formula	symmetry	functional	result	measured
monoclinic AlNbO4	C2/m	r2SCAN	ρ_calc 4.33 g/cm3; energy relative to competing phases -27 meV/atom; atomisation energy per atom 6.64 eV atom⁻¹	-
Rb2DyP5O15	Cc, #9	r2SCAN	ρ_calc 3.77 g/cm3; energy relative to competing phases 3 meV/atom	-
Sr2Zn7Al	P-4m2, #115	r2SCAN	ρ_calc 5.45 g/cm3; energy relative to competing phases 18 meV/atom; atomisation energy per atom 2.01 eV atom⁻¹; DOS at the Fermi level 0.45 per eV per atom	-
YRh3	P6_3/mmc, #194	r2SCAN	ρ_calc 9.65 g/cm3; energy relative to competing phases -18 meV/atom; atomisation energy per atom 5.71 eV atom⁻¹; DOS at the Fermi level 0.81 per eV per atom	-
Sr2Ga2S5	P-3m1, #164	rev-vdW-DF2	ρ_calc 3.54 g/cm3; energy relative to competing phases 184 meV/atom	-
Bi2Sn3Te6	R-3m, #166	r²SCAN+rVV10	ρ_calc 7.00 g/cm3; energy relative to competing phases 3 meV/atom; atomisation energy per atom 3.05 eV atom⁻¹	-
half-Heusler YPdBi	F-43m, #216	r2SCAN	ρ_calc 8.94 g/cm3; energy relative to competing phases -136 meV/atom	-
Ti4CNS2	P-3m1, #164	r2SCAN	ρ_calc 4.75 g/cm3; energy relative to competing phases 17 meV/atom; atomisation energy per atom 6.23 eV atom⁻¹; DOS at the Fermi level 0.42 per eV per atom	-
Y6Se2S3	C2/m, #12	r²SCAN+rVV10	ρ_calc 5.06 g/cm3; energy relative to competing phases 15 meV/atom; atomisation energy per atom 5.70 eV atom⁻¹; DOS at the Fermi level 0.41 per eV per atom	-
ordered W0.25Mo0.75	Fm-3m, #225	r2SCAN	ρ_calc 12.47 g/cm3; energy relative to competing phases 1 meV/atom; atomisation energy per atom 6.22 eV atom⁻¹; DOS at the Fermi level 0.53 per eV per atom	-
Ca2GeO4	Pnma	r2SCAN	ρ_calc 3.56 g/cm3; energy relative to competing phases -34 meV/atom; atomisation energy per atom 5.55 eV atom⁻¹	density 3.53 g/cm³ (γ, olivine type)
Er2GaSe	Cmcm, #63	r²SCAN+rVV10	ρ_calc 8.89 g/cm3; energy relative to competing phases -16 meV/atom; DOS at the Fermi level 0.36 per eV per atom	-
CaMnSnO4	Pmc2_1, #26	r²SCAN+U	ρ_calc 5.38 g/cm3; energy relative to competing phases 18 meV/atom	-
FeCo4Al3	Im-3m	r2SCAN	ρ_calc 6.87 g/cm3; energy relative to competing phases 36 meV/atom; atomisation energy per atom 4.72 eV atom⁻¹; DOS at the Fermi level 0.37 per eV per atom	-
NaGaTe2	I-42d, #122	r2SCAN	ρ_calc 4.27 g/cm3; energy relative to competing phases 5 meV/atom; atomisation energy per atom 2.83 eV atom⁻¹	-
La4S3	I-43d	r2SCAN	ρ_calc 6.28 g/cm3; energy relative to competing phases 193 meV/atom; atomisation energy per atom 5.40 eV atom⁻¹; DOS at the Fermi level 0.24 per eV per atom	-